Simulation summary

PbMn2F6 (P-31m), spins alternating (0001) planes
functional: PBEsol0
total magnetic moment per atom: 0.00 μB per atom

WCoNi2Al4 (P4/mmm)
functional: WC
total magnetic moment per atom: 0.12 μB per atom

Lu₂Ni₃MnGe₄ (P4̄m2)
functional: PBEsol
remark: doubtful
total magnetic moment per atom: 0.17 μB per atom

EuAu (Cmcm)
functional: PBEsol
total magnetic moment per atom: 3.56 μB per atom

Fe4STe3 (P4mm), +1.5% biaxial strain in the (001) plane
functional: r2SCAN+rVV10
total magnetic moment per atom: 1.44 μB per atom

EuRh2 (Fd-3m), -3.6% biaxial strain in the (001) plane
functional: PBEsol
total magnetic moment per atom: 2.10 μB per atom

RuPtAgAl (F4̄3m)
functional: LAK
remark: doubtful: the run may have ended in a false, metastable or unconverged electronic or spin state
total magnetic moment per atom: 0.00 μB per atom

BaVAs₂O₈ (C2/m), +1% isotropic strain within the (001) plane
functional: MVS
total magnetic moment per atom: 0.08 μB per atom

NpSb2 (Cmce)
functional: PBEsol
total magnetic moment per atom: 1.24 μB per atom

MoCo₅Si₄ (P4/mmm), lattice fixed to that of MoRu₅Si₄
functional: PBEsol
total magnetic moment per atom: 0.38 μB per atom

ZnFe₂CrO₆ (R3)
functional: r²SCAN
total magnetic moment per atom: 0.60 μB per atom

Mo₃InO₉ (P6mm), uniaxial [0001] strain of +3.6%
functional: vdW-DF-cx
total magnetic moment per atom: 0.04 μB per atom

FeZn6 (Fm-3m), spins alternating (111) planes
functional: MS-B86bl
total magnetic moment per atom: 0.00 μB per atom

CeMnNiGe₂ (I4̄m2)
functional: PBEsol
total magnetic moment per atom: 0.74 μB per atom

NiCO₃ (R3̄c), uniaxial [11̄00] strain of +2%
functional: SCAN
remark: not the ground state
total magnetic moment per atom: 0.40 μB per atom

La₂FeCoO₆ (R3̄), uniaxial [0001] strain of -0.75%
functional: HSE06
total magnetic moment per atom: 0.50 μB per atom